compound & theory & remark & harmonic free energy of adsorption at 10 Pa (200 °C) [eV] & harmonic free energy of adsorption at 10 Pa (300 °C) [eV] & harmonic free energy of adsorption at 10 Pa (400 °C) [eV] \\
\hline
Al(CH$_{3}$CH(CH$_{2}$)CH$_{3}$)Cl$_{2}$ adsorbed at the (10$\bar{1}$1) face of Ni$_{2}$Al$_{3}$ with Al termination & r2SCAN+rVV10//rev-vdW-DF2 & the same calculation in rev-vdW-DF2 missed its lab check on binding energies & -1.20 & -0.91 & -0.63 \\
C$_{2}$H$_{4}$ adsorbed on the ZrAl$_{3}$(110) surface, D0₂₃ structure, Al-terminated & rev-vdW-DF2 & this method missed its lab check on binding energies & 0.18 & 0.43 & 0.67 \\